Simulation summary

## gaseous GeH3I⁻, doublet, anion of: iodogermane
ωB97X-D3(BJ) results
min. Ge-H distance (centre to ligand): 1.560 Å
longest centre–ligand distance r_max(Ge–H): 1.593 Å
Ge–I distance: 3.050 Å
narrowest H–Ge–H angle: 102 deg
∠(H–Ge–H)_max: 104 deg
smallest angle subtended at germanium by its hydrogen and iodine neighbours: 99 deg

## dissociation of adsorbed CO into C* and O* on Rh(211)
rev-vdW-DF2 results
r(C···O) of the scissile bond in the transition structure: 2.04 Å
modulus of the imaginary harmonic frequency of the transition structure on a rigid slab: 311 cm-1
net Bader charge of the adsorbate at the transition state: -0.94 e
zero-point vibrational energy correction to the forward reaction barrier: -0.05 eV

## BHF2(ads) → BHF(ads) + F(ads) on the Ir(211) surface
harmonic transition-state theory on optB88-vdW//rev-vdW-DF2 results
remark: the same calculation in rev-vdW-DF2 missed its lab check on barriers; only an estimate, as no saddle converged
log10 of the forward rate constant in s⁻¹ at 200 °C: 7.5
log10 of the forward rate constant in s⁻¹ at 300 °C: 8.2
log10 of the forward rate constant in s⁻¹ at 400 °C: 8.6
log10 of the backward rate constant in site⁻¹ s⁻¹ at 300 °C and unit coverages: 10.2
log10 of the reactive sticking coefficient at 300 °C: -4.2

## Sc(cyclo[CCHCHCHCH])CpCl adsorbed on Al/Sc-terminated Al3Sc(111)
r2SCAN+rVV10//rev-vdW-DF2 results
remark: the same calculation in rev-vdW-DF2 missed its lab check
formation energy relative to Sc(s), CH4(g), HCl(g) and H2(g): 6.99 eV

## polar o-phase (Pca21) HfO2 (110) film with 4 layers of metal ions and vacuum on both sides, polar axis ∥ c, adsorbate-free
r2SCAN+rVV10 results
remark: not checked against measurements
average nearest-neighbour bond length in cation plane 1 counted inwards from the surface (mean of upper and lower faces): 2.060 Å
average nearest-neighbour bond length in cation plane 2 counted inwards from the surface (mean of upper and lower faces): 2.120 Å

## removal of NH2 from gaseous GeCl2(NH2) to leave GeCl2
r2SCAN-D4//ωB97X-D3(BJ) results
remark: not checked against measurements
dissociation energy at 0 K: 1.67 eV

## O-loss channel forming CrOF⁻ in DEA to gaseous CrO2F
B2GP-PLYP-D3(BJ)//ωB97X-D3(BJ) results
remark: not checked against measurements; the double hybrid and the other functionals disagree; spin-contaminated
thermochemical onset at 0 K: 1.83 eV

## the gas-phase dissociative ionization e⁻ + HfPh(OMe)3 → HfPh(OMe)2⁺ (rearranged) + OCH3 + 2 e⁻
B2GP-PLYP-D3(BJ)//ωB97X-D3(BJ) results
remark: not checked against measurements
thermochemical onset at 0 K: 11.01 eV

## methyl-functionalized amorphous SiO2 (model of SiOCH) with 2.8 Si-CH3/nm² and 1.4 OH/nm², reaction O-H* + HfCl4 → O-HfCl3* + HCl at a full inhibitor layer of butylphosphonic acid (bound by BuPO3H2 + OH* → PC4H10O3* + H2O; 0.7 per nm²), 1.45 nm² supercell
optB88-vdW//r2SCAN+rVV10 results
remark: not checked against measurements; one patch of a glass that a learned potential made; the slab may have a lower form
ETS relative to the separated reactants: 0.08 eV
activation barrier from the adsorbed state: 1.73 eV
change in transition-state energy due to the inhibitor (inhibited − uninhibited, most favorable site on each): 0.47 eV
ΔE, separated reactants → adsorbed products: -0.24 eV
ΔEr for non-interacting reactants going to non-interacting products: 0.12 eV

## CH3NH2 on Ru(10-11)
detailed balance with unit sticking on optB88-vdW//rev-vdW-DF2 results
remark: the same calculation in rev-vdW-DF2 missed its lab check on binding energies
log10 of the desorption rate constant in s⁻¹ at 200 °C: 2.0
log10 of the desorption rate constant in s⁻¹ at 300 °C: 4.4
log10 of the desorption rate constant in s⁻¹ at 400 °C: 6.1

## wurtzite gallium nitride (space group P63mc, #186), hydrogen–fluorine defect pair (H_{i}–F_{N}), charge +1, C1 symmetry, local vibrational mode: the 4th highest of 4, in a phonon gap
r²SCAN results
fraction of the mode's kinetic energy localized on the defect's F atom: 0.75
mode KE fraction on one Ga (1.93 Å from defect F): 0.07
mode KE fraction on one Ga (1.95 Å from defect F): 0.05
fraction of the mode's kinetic energy localized on the defect's H atom: 0.02
angle of the mode eigenvector to the crystallographic c axis at the defect's fluorine atom: 37 deg

## the reaction Ti(CH3CH(CH2)CH3)F3* + H* → TiF3* + CH3CH(CH3)CH3* on Al-terminated Al3Ti(110)
rev-vdW-DF2 results
r(Ti···C) of the scissile bond in the transition structure: 2.25 Å
C–H distance in the transition state, forming bond: 1.57 Å
modulus of the imaginary harmonic frequency of the transition structure on a rigid slab: 704 cm-1
net Bader charge of the adsorbate at the transition state: -1.80 e
zero-point vibrational energy correction to the forward reaction barrier: -0.02 eV

## gaseous Ir(C11H18P)(CO) (C11H18P has SMILES CCP(CC)CCc1cc[cH-]c1), from the crystal with space group Pna21, 4 formula units per primitive cell, hypothetical packing copied from the Rh analogue
rev-vdW-DF2 results
dipole moment μ: 5.06 D
d_avg(Ir–C): 2.218 Å
d_avg(Ir–P): 2.216 Å

## Pt in place of one Si atom in the top plane of the Si-terminated MnP-type RhSi(011) surface, crystal axes b, a, c in order of increasing length
r2SCAN+rVV10 on rescaled rev-vdW-DF2 geometries results
remark: the same calculation in rev-vdW-DF2 missed its lab check on pure metals
energy to replace one silicon atom with platinum using the elemental solids as reservoirs: 2.12 eV
solute segregation energy (zero at the corresponding site 4.2 Å deep, negative where this site is more stable): -1.09 eV

## gas-phase reaction B(SiH3)Cl2 → BCl2 + SiH3
PBE0-D3(BJ) results
remark: not checked against measurements
reaction enthalpy for bond cleavage at 298 K: 345.6 kJ/mol
ΔS of reaction at T = 298 K and p = 1 bar: 145 J/(mol K)

## amorphous InGaZnO4 of low density (5.24 g/cm³), O atom (bonded to 2 In and 1 Zn; to 2 In, 1 Ga and 1 Zn without the defect; 3.57 Å from the defect) at interstitial H (charge +1; as a hydroxyl; nearest metals Ga at 2.4 Å, Zn at 2.4 Å, In at 3.1 Å, Ga at 3.3 Å and Ga at 3.3 Å)
LAK on r2SCAN geometries results
remark: such values missed their lab check; a learned potential made the glass
¹⁷O NMR quadrupolar coupling parameter C_Q: 4.58 MHz

## atomic F adsorbed on 4H-SiC(0001), with one H on each top Si atom, adsorbate surface density 1.02 × 10¹⁸ m⁻²
r2SCAN+rVV10 results
remark: at best metastable, as a reacted form is lower in r2SCAN+rVV10; a bond of the surface opens
distortion energy of the surface on adsorption: 3.26 eV
adsorbate-surface interaction energy relative to the deformed fragments: -5.38 eV
Ec^nl contribution to E_ads: -0.07 eV
change in zero-point vibrational energy on adsorption: 0.07 eV
highest harmonic wavenumber of the adsorbate: 782 cm-1

## TaCl3Br → TaCl2Br + Cl (gas phase)
r2SCAN-D4//ωB97X-D3(BJ) results
remark: not checked against measurements; a ground state's spin is unsure
dissociation energy at 0 K: 4.55 eV

## α-AlF3(01-12) at the pentacoordinated surface site, ligand transfer F* + HCOOH → HCOO* + HF, which hands HCOO to a top Al atom (originally bonded to 5 F), 1.92 nm² surface cell
r2SCAN+rVV10 results
bond length of the newly formed O–Al bond in the product state: 1.86 Å

## TiSi2 (titanium disilicide) (space group Fddd, #70), silicon vacancy (VSi), a < b < c axis setting
RPBE + dilute-defect thermodynamics results
remark: not checked against measurements
effective defect formation energy in the stoichiometric compound at low temperature: 2.32 eV

## clean Mo(110), reaction MoCl5 → MoCl4* + Cl* at a full inhibitor layer of 1-octanethiol (bound by OctSH → C8H17S* + ½ H2; 5.9 per nm²), less one molecule per cell,, 1.54 nm² supercell
r2SCAN+rVV10 results
remark: not checked against measurements; the inhibitors move aside, over an unknown barrier; the reference layer relaxed to a lower form; the top may be a constrained point on the way into the layer
ETS relative to the separated reactants: -0.54 eV

## corundum (alumina), aluminum interstitial (Al_{i}), charge -2, spin 1/2, about C3 symmetry, nucleus: Al with 3 O at 1.89 Å, part of the defect and with the most spin
PBEsol on HSE06 geometries results
remark: the state is in doubt; the isotropic part lacks core polarization
isotropic hyperfine parameter a for ²⁷Al: 390 MHz
b(²⁷Al) = (A∥ − A_iso)/2: 49.3 MHz

## Σ3 (110) twist grain boundary in rock-salt TiN
r²SCAN results
remark: not checked against measurements
W_sep (to plain, relaxed crystal faces): 3.36 J/m^2
work of separation of the perfect crystal along the grain boundary planes: 5.93 J/m^2

## amorphous GeSe2 network, reaction Se-Se + HF → Se-F + H-Se of one molecule with one Se-Se bond, at one 2.31 Å bond picked as typical, with the attacked Se bonded to 1 Se and 1 Ge, and the leaving Se to 1 Se and 1 Ge at an angle of 100° to the bond
r2SCAN+rVV10 results
remark: barely checked against measurements; a learned potential made the glass; probably about 0.2 eV too low, to judge by coupled cluster on molecules; the attacked bond doesn't fully break
barrier height ΔE‡ relative to the infinitely separated molecule and glass: 1.78 eV
Ea (from the molecule's lowest state next to the bond): 2.19 eV

## Hf0.5Zr0.5O2 (polar orthorhombic, No. 29) doped with Gd and Ta on 12.5% and 12.5% of the cation sites respectively, zero stress, one Hf12Zr12Gd4Ta4O64 special quasirandom structure (SQS)
r2SCAN+rVV10 results
mean static k value at fixed strain: 24.7
κ along the long axis a (static, fixed strain): 21.3
ε22^S (static): 27.0
clamped static relative permittivity along the polar axis c: 26.0

## gaseous SiEt(OMe)2⁺, singlet, cation of: ethyldimethoxosilicon
ωB97X-D3(BJ) results
Si Hirshfeld charge: 0.76 e
sum of Hirshfeld atomic charges over the CH2CH3 ligand: 0.16 e
net charge of each methoxo ligand from Hirshfeld analysis: 0.04 e

## anatase TiO2 (space group I41/amd), Fe on Ti's site, charge 0, spin 2, about D2d symmetry, nucleus: O with 3 Ti at 1.88 to 2.01 Å, 4.27 Å from the atom with the most spin, mean of 4 alike
DD-PBE0 on HSE06 geometries results
isotropic part of the ¹⁷O hyperfine tensor: -0.08 MHz
axial component of the ¹⁷O hyperfine tensor, (A∥ − A_iso)/2: -0.26 MHz
quadrupolar coupling constant χ of oxygen-17: -1.18 MHz
spin density integrated over the atom's Voronoi cell: 0.003 electrons

## TiCl4 adsorbed on AlN(10-10), with one OH on each top Al and one H on each top N, coverage 1.08 per nm², intact
RPBE-D3//r2SCAN+rVV10 results
remark: not checked against measurements; the surface is metastable, as it has a lower form
adsorption energy E_ads (negative = exothermic): -1.36 eV

## reaction AlCl2(NH2)⁺(g) → AlCl2(g) + NH2⁺(g)
ωB97M-V//ωB97X-D3(BJ) results
remark: not checked against measurements
dissociation energy D_0: 5.83 eV

## the reaction RuH2(PF3)4* → RuH2(PF3)3* + PF3* on Al-terminated RuAl(100)
RPBE//rev-vdW-DF2 results
remark: this method puts whole depositions too far uphill; an adsorbate has partly split
reaction energy with each species adsorbed separately: -2.02 eV

## a Ge dangling bond (backed by three Ge) near the interface of GeO2 on Ge(111), 1.0 Å into the Ge from interface 1
TASK results
remark: one site in one model; the same calculation in HSE06 failed its lab check on Si and SiC
effective Hubbard correlation energy U of the defect at charge 0: 0.53 eV

## gaseous InClI, name: chloroiodoindium
ωB97X-D3(BJ) results
zero-point vibrational energy (ZPVE): 0.039 eV